First-principles data

rev-vdW-DF2 gives a 2D sheet of MoSeTe (No. 186) (3 layers) (remark: doubtful: the gap is so narrow that the bands may be inverted) an electron effective mass of 0.65 m_e. DFT (PBEsol) gives ordered V2Mo0.5W0.5O8 (No. 5) (remark: doubtful: it relaxed to a cell whose proportions differ from the given one's by over 8%) an electron effective mass of 0.83 m_e.